At the r2SCAN level, a defect pair of B on the Si site and C on the O site in quartz (SiO2) (P3_221, no. 154) (charge 0, C1 symmetry, local vibrational mode: the 3rd highest of 3, in a phonon gap) (remark: its lab check passed, but had no case like this; may lie within the host's longitudinal optical band) shows a harmonic wavenumber of 892 cm-1, a harmonic wavenumber (¹⁰B in place of ¹¹B at the defect's B) of 898 cm-1 and a harmonic wavenumber (¹³C in place of ¹²C at the defect's C) of 891 cm-1. At the r2SCAN+rVV10 level, the band of the symmetric stretch of H bonded to two Si (one mode per cell) at the reacting site after the step Si2H6(g) → Si2H5* + H* (at the two atoms of one dimer (bare Si and bare Ge)) on clean Si(001)-2×1 (2.4 nm² cell) (remark: the product may have lower forms) shows a harmonic wavenumber of 992 cm-1 and a harmonic wavenumber with D in place of H of 712 cm-1. At the RPBE at r2SCAN's lattice level, a defect pair of C on the Si site and H in an interstitial position in β-Si3N4 (charge -1, Cs symmetry, local vibrational mode: the highest of 4 found about its light atoms, mainly a stretch of C-H) (remark: the defect has a further local mode, which wasn't calculated) shows a harmonic wavenumber of 2984 cm-1. At the RPBE at r2SCAN's lattice level, a defect pair of C on the O site and Zr on the Hf site in m-HfO2 (charge +3, at a 3-fold site of O, C1 symmetry, local vibrational mode: the 2nd highest of 2, mainly a stretch of O-C) (remark: its lab check passed, but had no case like this) shows a harmonic wavenumber of 927 cm-1.